Computed values

When an O atom (bonded to 1 In, 1 Ga and 1 Zn; to 1 In, 1 Ga and 2 Zn without the defect; 2.59 Å from the defect) at an O vacancy (charge +2; the missing O was bonded to 3 In and 1 Zn; nearest metals In at 2.2 Å, In at 2.4 Å, In at 2.8 Å, In at 3.3 Å and Zn at 3.5 Å) in amorphous InGaZnO4 of low density (5.53 g/cm³) is calculated with r2SCAN meta-GGA (remark: such values missed their lab check; a learned potential made the glass; includes a lasting rearrangement of the glass), the ¹⁷O C_Q is 4.50 MHz and the EFG tensor asymmetry is 0.82.